DFT results

GGA-PBEsol predicts that K4SiGeP4 (I222) (+2% uniaxial strain along [001]) (remark: without LO-TO splitting) has a highest optical phonon frequency at Γ of 443 cm-1.
LC-ωPBE gives Ca2TlIO6 (R3) (remark: without LO-TO splitting) a highest optical phonon frequency at Γ of 769 cm-1.
rVV10 predicts that rhombohedral In4Se3S (No. 160) (+1% strain along the [11-20] axis, no transverse cell relaxation) (remark: without LO-TO splitting) has a highest optical phonon frequency at Γ of 242 cm-1.
LDA predicts that BaCa2O3 (Immm) (on the lattice of BaSr2O3) (remark: without LO-TO splitting) has a highest optical phonon frequency at Γ of 336 cm-1.
GGA-PBEsol predicts that rhombohedral Sc3In3TiSe8 (No. 166) (remark: without LO-TO splitting) has a highest optical phonon frequency at Γ of 287 cm-1.
PET-OMAD-S (machine-learned potential) predicts that orthorhombic WTa2Ru5 (No. 42) (remark: without LO-TO splitting) has a highest optical phonon frequency at Γ of 253 cm-1.
GGA-PBEsol gives Sr2YLaIr (P4/mmm) (remark: without LO-TO splitting) a highest optical phonon frequency at Γ of 166 cm-1.
HSE gives Cs2K2Cd4AsP3 (Cm) (at 1 GPa) (remark: without LO-TO splitting) a highest optical phonon frequency at Γ of 307 cm-1.
GGA-PBEsol gives SnZn3Se3Te (P3m1) (remark: without LO-TO splitting) a highest optical phonon frequency at Γ of 218 cm-1.
r²SCAN predicts that orthorhombic LaYO3 ((001)-plane biaxial strain: +1.2%) (remark: without LO-TO splitting) has a highest optical phonon frequency at Γ of 600 cm-1.
r²SCAN predicts that orthorhombic In2Ga4PAs5 (No. 25) (uniaxially strained by -2.4% along [001]) (remark: without LO-TO splitting) has a highest optical phonon frequency at Γ of 362 cm-1.
GGA-PBEsol gives hexagonal ZrPtGe (No. 189) (remark: without LO-TO splitting) a highest optical phonon frequency at Γ of 252 cm-1.
rVV10 predicts that monoclinic FeC2N2S2 (No. 12) (remark: not the ground state; without LO-TO splitting) has a highest optical phonon frequency at Γ of 2049 cm-1.
r²SCAN predicts that cubic Ba4Cu (No. 221) (remark: without LO-TO splitting) has a highest optical phonon frequency at Γ of 108 cm-1.
GGA-PBEsol predicts that tetragonal TiPtHg (No. 129) (with the lattice vectors of TiPtAu) (remark: without LO-TO splitting) has a highest optical phonon frequency at Γ of 299 cm-1.
r²SCAN+D3(BJ) gives triclinic IBr3 (No. 2) (2 GPa) (remark: without LO-TO splitting) a highest optical phonon frequency at Γ of 231 cm-1.
HSE predicts that rhombohedral Sc6WO12 (No. 148) (remark: without LO-TO splitting) has a highest optical phonon frequency at Γ of 860 cm-1.
GGA-PBEsol predicts that orthorhombic Ag3AsS4 (No. 31) (remark: without LO-TO splitting) has a highest optical phonon frequency at Γ of 372 cm-1.
r²SCAN predicts that trigonal Na2PtO2 (No. 164) (with the lattice vectors of Na2NiO2) (remark: without LO-TO splitting) has a highest optical phonon frequency at Γ of 447 cm-1.
PET-MAD-S 1.6 (machine-learned potential) predicts that rhombohedral Hg7S5Te2 (No. 160) (remark: without LO-TO splitting) has a highest optical phonon frequency at Γ of 274 cm-1.
PET-MAD-S 1.6 (machine-learned potential) predicts that orthorhombic CsSnH (No. 40) (remark: without LO-TO splitting) has a highest optical phonon frequency at Γ of 1595 cm-1.
SevenNet-l3i5 (machine-learned potential) gives orthorhombic AuHg2BSe2S2 (No. 31) (remark: doubtful: it relaxed to a cell whose proportions differ from the given one's by over 8%; without LO-TO splitting) a highest optical phonon frequency at Γ of 625 cm-1.
r²SCAN predicts that SrCuGe3 (I4mm) (remark: without LO-TO splitting) has a highest optical phonon frequency at Γ of 219 cm-1.
PET-OMat-S+D3(BJ) (machine-learned potential) gives In3Al2As3Sb2 (R3m) (remark: without LO-TO splitting) a highest optical phonon frequency at Γ of 356 cm-1.